r²SCAN run on ZrAu3 (space group Pmmn), r2SCAN structure, axes a < c < b finished: product of bulk resistivity and electron mean free path for current along a, with constant mean free path = 17.1 ×10⁻¹⁶ Ω m², ρ₀λ product along b (constant mean free path approximation) = 9.34 ×10⁻¹⁶ Ω m², resistivity–mean free path product for transport along c, constant-λ approximation = 20.0 ×10⁻¹⁶ Ω m², product of bulk resistivity and electron mean free path ρ0λ (constant λ, conductivity averaged over directions) = 13.9 ×10⁻¹⁶ Ω m²
HSE run on Heusler ScCu2Ga, r²SCAN geometry finished: resistivity–mean free path product, constant-λ approximation = 14.0 ×10⁻¹⁶ Ω m²
r²SCAN run on YRe4Si2 (space group P42/mnm), r2SCAN structure finished: product of bulk resistivity and electron mean free path for current along a, with constant mean free path = 21.3 ×10⁻¹⁶ Ω m², resistivity–mean free path product for transport along c, constant-λ approximation = 10.4 ×10⁻¹⁶ Ω m², product of bulk resistivity and electron mean free path ρ0λ (constant λ, conductivity averaged over directions) = 15.8 ×10⁻¹⁶ Ω m²
r2SCAN+SOC run on Ta3AlC2 (space group P63/mmc) (remark: not checked against measurements) finished: product of bulk resistivity and electron mean free path for current along a, with constant mean free path = 111 ×10⁻¹⁶ Ω m², resistivity–mean free path product for transport along c, constant-λ approximation = 131 ×10⁻¹⁶ Ω m², direction-averaged ρ₀λ product (constant mean free path approximation) = 117 ×10⁻¹⁶ Ω m²
GGA-PBEsol run on LaAuCd intermetallic (space group P-62m, hexagonal), r²SCAN geometry finished: product of bulk resistivity and electron mean free path for current along a, with constant mean free path = 18.8 ×10⁻¹⁶ Ω m², resistivity–mean free path product for transport along c, constant-λ approximation = 12.3 ×10⁻¹⁶ Ω m², product of bulk resistivity and electron mean free path ρ0λ (constant λ, conductivity averaged over directions) = 16.0 ×10⁻¹⁶ Ω m²
RPBE run on tetragonal W5Si3 (remark: not checked against measurements) finished: product of bulk resistivity and electron mean free path for current along a, with constant mean free path = 15.1 ×10⁻¹⁶ Ω m², resistivity–mean free path product for transport along c, constant-λ approximation = 17.4 ×10⁻¹⁶ Ω m², direction-averaged ρ₀λ product (constant mean free path approximation) = 15.8 ×10⁻¹⁶ Ω m²
r²SCAN run on LaOs2Si2 (space group I4/mmm) (remark: not checked against measurements) finished: product of bulk resistivity and electron mean free path for current along a, with constant mean free path = 22.9 ×10⁻¹⁶ Ω m², resistivity–mean free path product for transport along c, constant-λ approximation = 10.0 ×10⁻¹⁶ Ω m², direction-averaged ρ₀λ product (constant mean free path approximation) = 16.1 ×10⁻¹⁶ Ω m²
r²SCAN run on NbGe2 (space group P6222), r2SCAN structure finished: product of bulk resistivity and electron mean free path for current along a, with constant mean free path = 17.5 ×10⁻¹⁶ Ω m², resistivity–mean free path product for transport along c, constant-λ approximation = 18.4 ×10⁻¹⁶ Ω m², product of bulk resistivity and electron mean free path ρ0λ (constant λ, conductivity averaged over directions) = 17.8 ×10⁻¹⁶ Ω m²
TASK run on Zr4Al3 intermetallic (space group P6/mmm, hexagonal) (remark: not checked against measurements) finished: product of bulk resistivity and electron mean free path for current along a, with constant mean free path = 23.5 ×10⁻¹⁶ Ω m², resistivity–mean free path product for transport along c, constant-λ approximation = 12.4 ×10⁻¹⁶ Ω m², direction-averaged ρ₀λ product (constant mean free path approximation) = 18.1 ×10⁻¹⁶ Ω m²
r²SCAN run on BaZn2Si2 (barium zinc silicide) (space group I4/mmm, tetragonal), r²SCAN geometry finished: product of bulk resistivity and electron mean free path for current along a, with constant mean free path = 25.3 ×10⁻¹⁶ Ω m², resistivity–mean free path product for transport along c, constant-λ approximation = 38.6 ×10⁻¹⁶ Ω m², product of bulk resistivity and electron mean free path ρ0λ (constant λ, conductivity averaged over directions) = 28.6 ×10⁻¹⁶ Ω m²
HSE run on NbIr (space group P4/mmm), r2SCAN structure (remark: the lattice has imaginary phonons at 295 K in one or more functionals) finished: product of bulk resistivity and electron mean free path for current along a, with constant mean free path = 5.86 ×10⁻¹⁶ Ω m², resistivity–mean free path product for transport along c, constant-λ approximation = 6.34 ×10⁻¹⁶ Ω m², product of bulk resistivity and electron mean free path ρ0λ (constant λ, conductivity averaged over directions) = 6.01 ×10⁻¹⁶ Ω m²
HSE run on SrAu2Ga2 intermetallic (space group P4/nmm, tetragonal), r²SCAN geometry finished: product of bulk resistivity and electron mean free path for current along a, with constant mean free path = 10.8 ×10⁻¹⁶ Ω m², resistivity–mean free path product for transport along c, constant-λ approximation = 28.1 ×10⁻¹⁶ Ω m², product of bulk resistivity and electron mean free path ρ0λ (constant λ, conductivity averaged over directions) = 13.6 ×10⁻¹⁶ Ω m²
r²SCAN run on Na3B20 (sodium boride) (space group Cmmm, orthorhombic), after r2SCAN structural relaxation, unit cell with c < a < b finished: product of bulk resistivity and electron mean free path for current along a, with constant mean free path = 22.8 ×10⁻¹⁶ Ω m², ρ₀λ product along b (constant mean free path approximation) = 63.8 ×10⁻¹⁶ Ω m², resistivity–mean free path product for transport along c, constant-λ approximation = 44.9 ×10⁻¹⁶ Ω m², product of bulk resistivity and electron mean free path ρ0λ (constant λ, conductivity averaged over directions) = 36.7 ×10⁻¹⁶ Ω m²
r²SCAN run on YNiGe (yttrium nickel germanide) (space group Pnma, orthorhombic), r2SCAN-relaxed structure, b < a < c finished: product of bulk resistivity and electron mean free path for current along a, with constant mean free path = 19.9 ×10⁻¹⁶ Ω m², ρ₀λ product along b (constant mean free path approximation) = 11.0 ×10⁻¹⁶ Ω m², resistivity–mean free path product for transport along c, constant-λ approximation = 22.0 ×10⁻¹⁶ Ω m², product of bulk resistivity and electron mean free path ρ0λ (constant λ, conductivity averaged over directions) = 16.1 ×10⁻¹⁶ Ω m²
RPBE run on MoPt intermetallic (space group Pmma, orthorhombic) (remark: not checked against measurements) finished: product of bulk resistivity and electron mean free path for current along a, with constant mean free path = 8.22 ×10⁻¹⁶ Ω m², ρ₀λ product along b (constant mean free path approximation) = 7.47 ×10⁻¹⁶ Ω m², resistivity–mean free path product for transport along c, constant-λ approximation = 16.8 ×10⁻¹⁶ Ω m², direction-averaged ρ₀λ product (constant mean free path approximation) = 9.52 ×10⁻¹⁶ Ω m²
GGA-PBEsol run on YPd5Al2 intermetallic (space group I4/mmm, tetragonal), r²SCAN geometry finished: product of bulk resistivity and electron mean free path for current along a, with constant mean free path = 17.7 ×10⁻¹⁶ Ω m², resistivity–mean free path product for transport along c, constant-λ approximation = 35.5 ×10⁻¹⁶ Ω m², product of bulk resistivity and electron mean free path ρ0λ (constant λ, conductivity averaged over directions) = 21.2 ×10⁻¹⁶ Ω m²